Computed values

formula & space group & case & functional & remark & result & measured \\
\hline
rhombohedral NaLa$_{2}$FeO$_{6}$ & R$\bar{3}$, no. 148 & +1% biaxial strain in the (11-20) plane & PBEsol & - & harmonic average of the effective mass of holes over crystal directions 4.171 m_e; maximum local spin moment 2.319 μ_B; energy relative to the unstrained structure 1.336 meV atom⁻¹; mean biaxial stress (tension positive) 1.714 GPa & - \\
cubic cesium thallium trichloride & Fm$\bar{3}$m, no. 225 & -2% biaxial strain in the (001) plane & PBE & - & harmonic average of the effective mass of holes over crystal directions 0.535 m_e & - \\
tetragonal Ga$_{2}$NP & P$\bar{4}$m2, no. 115 & - & PBE & doubtful & harmonic average of the effective mass of holes over crystal directions 0.168 m_e & - \\
K2SeBr6 & Fm-3m & +1% uniaxial strain along [110] & LDA & doubtful & harmonic average of the effective mass of holes over crystal directions 0.877 m_e & - \\
trigonal MgCdZnO$_{3}$ & P3m1, no. 156 & +2% biaxial strain in the (11-20) plane & PBEsol & - & harmonic average of the effective mass of holes over crystal directions 1.068 m_e; energy relative to the unstrained structure 6.853 meV atom⁻¹; mean biaxial stress (tension positive) 5.260 GPa & - \\
tetragonal Ba$_{2}$HfZrO$_{6}$ & P4/mmm, no. 123 & at 6 GPa & GLLB-SC & doubtful & harmonic average of the effective mass of holes over crystal directions 1.446 m_e & - \\
trigonal BaCd$_{2}$P$_{2}$ & P$\bar{3}$m1, no. 164 & -0.5% biaxial strain in the (11-20) plane & WC & - & harmonic average of the effective mass of holes over crystal directions 0.129 m_e & - \\
orthorhombic Ba$_{3}$B$_{2}$As$_{4}$ & P2$_{1}$2$_{1}$2$_{1}$, no. 19 & - & PBEsol & - & harmonic average of the effective mass of holes over crystal directions 1.560 m_e & - \\
tetragonal sodium lanthanum titanate & I$\bar{4}$2m, no. 121 & - & PBE & doubtful & harmonic average of the effective mass of holes over crystal directions 1.984 m_e & - \\
orthorhombic Ge$_{3}$SO$_{6}$ & Cmcm, no. 63 & - & rev-vdW-DF2 & doubtful & harmonic average of the effective mass of holes over crystal directions 3.778 m_e & - \\
zircon (ZrSiO$_{4}$) & - & +1.5% biaxial strain in the (001) plane & PBEsol & - & harmonic average of the effective mass of holes over crystal directions 2.198 m_e; energy relative to the unstrained structure 5.132 meV atom⁻¹; mean biaxial stress (tension positive) 5.223 GPa & - \\
trigonal Zn$_{2}$SSe & P3m1, no. 156 & +0.5% biaxial strain in the (0001) plane & PBE+D3(BJ) & - & harmonic average of the effective mass of holes over crystal directions 0.344 m_e; energy relative to the unstrained structure 0.408 meV atom⁻¹; mean biaxial stress (tension positive) 0.557 GPa & - \\
SbGa4PAs4 & Cm & - & rSCAN & - & harmonic average of the effective mass of holes over crystal directions 0.549 m_e & - \\
3C-silicon carbide & - & +2.4% uniaxial strain along [001], other dimensions held & GFN1-xTB (tight binding) & doubtful & harmonic average of the effective mass of holes over crystal directions 0.780 m_e & unstrained SiC (3C, F-43m): hole mass = 0.45 m_e \\
trigonal Ga$_{5}$AlP$_{6}$ & P3m1, no. 156 & - & LDA & - & harmonic average of the effective mass of holes over crystal directions 0.267 m_e & - \\
tetragonal PZT 50/50 & P4/mmm, no. 123 & - & PBEsol & - & harmonic average of the effective mass of holes over crystal directions 0.427 m_e & - \\
triclinic Li$_{2}$CuW$_{2}$O$_{8}$ & P$\bar{1}$, no. 2 & -3% uniaxial strain along [100] & revPBE & doubtful & harmonic average of the effective mass of holes over crystal directions 1.364 m_e & - \\
monoclinic Li$_{2}$CdSiO$_{4}$ & C2/m, no. 12 & - & PBEsol & - & harmonic average of the effective mass of holes over crystal directions 1.276 m_e & - \\
1T-SnSe2 & P-3m1 & +3.6% shear strain between [1-100] and [0001] & TASK & - & harmonic average of the effective mass of holes over crystal directions 0.967 m_e & - \\
Al4Se3S & P3m1 & -3% biaxial strain in the (0001) plane & PBE+D3(BJ) & - & harmonic average of the effective mass of holes over crystal directions 0.485 m_e; energy relative to the unstrained structure 17.10 meV atom⁻¹; mean biaxial stress (tension positive) -3.996 GPa & - \\
cubic LAO & Pm$\bar{3}$m, no. 221 & +4.5% biaxial strain in the (111) plane & PBEsol & doubtful & harmonic average of the effective mass of holes over crystal directions 0.940 m_e & - \\
tetragonal Sr$_{2}$ZrSnO$_{6}$ & I4/m, no. 87 & at 6 GPa & PBE & doubtful & harmonic average of the effective mass of holes over crystal directions 2.470 m_e & - \\
cubic In$_{2}$Sn$_{2}$O$_{7}$ & Fd$\bar{3}$m, no. 227 & - & r2SCAN & - & harmonic average of the effective mass of holes over crystal directions 0.896 m_e & - \\
trigonal W$_{2}$Mo$_{2}$Se$_{7}$Te & P3m1, no. 156 & - & PBE & - & harmonic average of the effective mass of holes over crystal directions 1.472 m_e & - \\
monoclinic CdZnW$_{2}$O$_{8}$ & P2, no. 3 & +3% biaxial strain in the (100) plane & PBE & doubtful & harmonic average of the effective mass of holes over crystal directions 1.196 m_e & - \\
orthorhombic KYSn$_{2}$O$_{6}$ & Amm2, no. 38 & - & GLLB-SC & - & harmonic average of the effective mass of holes over crystal directions 1.835 m_e & - \\
rhombohedral Cs$_{2}$FI & R$\bar{3}$m, no. 166 & - & revPBE+D3(BJ) & - & harmonic average of the effective mass of holes over crystal directions 1.535 m_e & - \\
rhombohedral Zr$_{3}$Sn$_{3}$N$_{8}$ & R3, no. 146 & - & PBE & doubtful & harmonic average of the effective mass of holes over crystal directions 2.709 m_e & - \\
monoclinic KLaSiS$_{4}$ & P2$_{1}$/m, no. 11 & -0.5% uniaxial strain along [100] & r2SCAN & doubtful & harmonic average of the effective mass of holes over crystal directions 0.717 m_e & - \\
monoclinic Ga$_{4}$ScAlN$_{6}$ & Cm, no. 8 & -1.2% uniaxial strain along [001] & r2SCAN+D3(BJ)-ATM & doubtful & harmonic average of the effective mass of holes over crystal directions 0.783 m_e & - \\
tetragonal YCuF$_{2}$Cl$_{2}$ & P4mm, no. 99 & - & r2SCAN+rVV10 & doubtful & harmonic average of the effective mass of holes over crystal directions 1.186 m_e & - \\
trigonal HfSi$_{5}$C$_{6}$ & P3m1, no. 156 & - & r2SCAN & - & harmonic average of the effective mass of holes over crystal directions 0.747 m_e & - \\